Calculated properties

Calculations on rhombohedral BaTiF6(11-20) deposited on cubic YN(100) with r2SCAN+rVV10 with HSE06 band edges yield a valence band discontinuity ΔEv (positive if higher in the film) of -5.89 eV and a conduction band discontinuity ΔEc (positive if higher in the film) of -0.31 eV.
With r2SCAN+rVV10 with HSE06 band edges, we obtain for orthorhombic Sc2Se3(001) deposited on rhombohedral LaAlO3(10-14) a valence band discontinuity ΔEv (positive if higher in the film) of 2.18 eV and a conduction band discontinuity ΔEc (positive if higher in the film) of -1.81 eV.